Computed values

ikunolite (Bi4S3) by r2SCAN+rVV10 → minimum Bi–S interatomic distance 2.77 angstrom, Bi–Bi nearest-neighbor distance 3.00 angstrom
BaZrSi3O9 (space group P-6c2) by r²SCAN → minimum Si–O interatomic distance 1.61 angstrom, minimum Zr–O interatomic distance 2.09 angstrom, minimum Ba–O interatomic distance 2.78 angstrom
ditantalum silicide (space group No. 140) by r²SCAN → Si–Si nearest-neighbor distance 2.52 angstrom, minimum Ta–Si interatomic distance 2.63 angstrom
sanbornite (barium disilicate) by r²SCAN → minimum Si–O interatomic distance 1.58 angstrom, minimum Ba–O interatomic distance 2.60 angstrom
PdK2S2 (space group No. 71) by r²SCAN → minimum Pd–S interatomic distance 2.38 angstrom, minimum K–S interatomic distance 3.25 angstrom
NaBa2ReO6 (space group Fm-3m) by r²SCAN → minimum Re–O interatomic distance 1.88 angstrom, minimum Na–O interatomic distance 2.27 angstrom, minimum Ba–O interatomic distance 2.94 angstrom
erbium monoarsenide (space group No. 225) by r²SCAN → minimum Er–As interatomic distance 2.87 angstrom
Ge2SeS3 (space group No. 8) by r2SCAN+rVV10 → minimum Ge–S interatomic distance 2.23 angstrom, minimum Ge–Se interatomic distance 2.36 angstrom
calcium pyrotantalate (space group No. 12) by r²SCAN → minimum Ta–O interatomic distance 1.84 angstrom, minimum Ca–O interatomic distance 2.27 angstrom
Ho3PON4 (space group No. 140) by r²SCAN → minimum P–N interatomic distance 1.64 angstrom, minimum Ho–N interatomic distance 2.28 angstrom, minimum Ho–O interatomic distance 2.33 angstrom
rhombohedral LaOF (space group R-3m) by r²SCAN → minimum La–O interatomic distance 2.41 angstrom, minimum La–F interatomic distance 2.58 angstrom
SiAsS (space group No. 2) by r2SCAN+rVV10 → minimum Si–S interatomic distance 2.16 angstrom, minimum Si–As interatomic distance 2.39 angstrom
shandite Tl2Rh3S2 by r²SCAN → minimum Rh–S interatomic distance 2.29 angstrom, minimum Rh–Tl interatomic distance 2.84 angstrom
Nb5Ba3O15 (space group No. 127) by r²SCAN → minimum Nb–O interatomic distance 1.96 angstrom, minimum Ba–O interatomic distance 2.80 angstrom
copper silver sulfide (space group No. 63) by r²SCAN → minimum Cu–S interatomic distance 2.26 angstrom, minimum Ag–S interatomic distance 2.45 angstrom
BiAsTeSe2 (space group No. 160) by r2SCAN+rVV10 → minimum As–Te interatomic distance 2.81 angstrom, minimum Bi–Se interatomic distance 2.85 angstrom, minimum As–Se interatomic distance 2.89 angstrom